| Crystal | Symmetry | Method | Result |
|---|---|---|---|
| ZrCo2Cu | P4/mmm | DFT (r2SCAN) | bulk resistivity times mean free path along the axis where the product is largest 22.1 ×10⁻¹⁶ Ω m²; spin polarization P of the electric current -26 % |
| tetragonal Mg₂ZnGa | P4/mmm, No. 123 | DFT (r2SCAN) | bulk resistivity times mean free path along the axis where the product is largest 8.56 ×10⁻¹⁶ Ω m² |
| orthorhombic La₂Rh₃ | Cmce, No. 64 | DFT (r2SCAN) | bulk resistivity times mean free path along the axis where the product is largest 35.5 ×10⁻¹⁶ Ω m² |
| hexagonal CaLaRh₄Sn₂ | P-6m2, No. 187 | DFT (r2SCAN) | bulk resistivity times mean free path along the axis where the product is largest 27.3 ×10⁻¹⁶ Ω m² |
| Y2Pd5Ge3 | Cmc21 | DFT (r2SCAN) | bulk resistivity times mean free path along the axis where the product is largest 103 ×10⁻¹⁶ Ω m² |
| tetragonal BaMg₆Si₂ | P4/mmm, No. 123 | DFT (r2SCAN) | bulk resistivity times mean free path along the axis where the product is largest 22.9 ×10⁻¹⁶ Ω m² |
| tetragonal NbCoAuZn | P4mm, No. 99 | DFT (r2SCAN) | bulk resistivity times mean free path along the axis where the product is largest 27.3 ×10⁻¹⁶ Ω m² |
| tetragonal La₂YSn | P4/mmm, No. 123 | DFT (r2SCAN) | bulk resistivity times mean free path along the axis where the product is largest 16.8 ×10⁻¹⁶ Ω m² |
| monoclinic La₄Cu₂In₅ | P2/m, No. 10 | DFT (r2SCAN) | bulk resistivity times mean free path along the axis where the product is largest 31.1 ×10⁻¹⁶ Ω m² |
| tetragonal Mg₅InAl₂ | I4/mcm, No. 140 | DFT (r2SCAN) | bulk resistivity times mean free path along the axis where the product is largest 14.8 ×10⁻¹⁶ Ω m² |
| rhombohedral SrZn₃Sb₃ | R-3, No. 148 | r²SCAN+rVV10 | bulk resistivity times mean free path along the axis where the product is largest 109 ×10⁻¹⁶ Ω m² |
| tetragonal Hf₄AlGe₇ | I-4m2, No. 119 | DFT (r2SCAN) | bulk resistivity times mean free path along the axis where the product is largest 79.6 ×10⁻¹⁶ Ω m² |
| TiTaNi3 | C2/m | DFT (r2SCAN) | bulk resistivity times mean free path along the axis where the product is largest 27.2 ×10⁻¹⁶ Ω m² |
| Nb2Co2Ga | Immm | DFT (r2SCAN) | bulk resistivity times mean free path along the axis where the product is largest 11.0 ×10⁻¹⁶ Ω m² |
| monoclinic Sr₈Au₂N | C2/m, No. 12 | r²SCAN+rVV10 | bulk resistivity times mean free path along the axis where the product is largest 71.4 ×10⁻¹⁶ Ω m²; spin polarization P of the electric current -4 % |
| tetragonal Sr₂AuSn | P4/mmm, No. 123 | DFT (r2SCAN) | bulk resistivity times mean free path along the axis where the product is largest 32.1 ×10⁻¹⁶ Ω m² |
| monoclinic Sr₇Au₅ | C2/m, No. 12 | DFT (r2SCAN) | bulk resistivity times mean free path along the axis where the product is largest 40.8 ×10⁻¹⁶ Ω m² |
| orthorhombic Pt₂GaCrO₈ | Cmmm, No. 65 | DFT (r2SCAN) | bulk resistivity times mean free path along the axis where the product is largest 62.4 ×10⁻¹⁶ Ω m²; spin polarization P of the electric current 59 % |
| orthorhombic PrRhZn | Pnma, No. 62 | DFT (r2SCAN) | bulk resistivity times mean free path along the axis where the product is largest 39.4 ×10⁻¹⁶ Ω m² |
| LaIr2SnGe | P4/nmm | DFT (r2SCAN) | bulk resistivity times mean free path along the axis where the product is largest 44.7 ×10⁻¹⁶ Ω m² |
| tetragonal FePtO₄ | I4₁md, No. 109 | r²SCAN+U | bulk resistivity times mean free path along the axis where the product is largest 116 ×10⁻¹⁶ Ω m²; spin polarization P of the electric current -99 % |
| tetragonal Sc₂Mg₂CuAgAu₂ | P-4m2, No. 115 | DFT (r2SCAN) | bulk resistivity times mean free path along the axis where the product is largest 10.8 ×10⁻¹⁶ Ω m² |
| Sr3Zn2Ga4 | C2/m | DFT (r2SCAN) | bulk resistivity times mean free path along the axis where the product is largest 30.2 ×10⁻¹⁶ Ω m² |
| orthorhombic Pd₄AgGa | Cmmm, No. 65 | DFT (r2SCAN) | bulk resistivity times mean free path along the axis where the product is largest 15.3 ×10⁻¹⁶ Ω m² |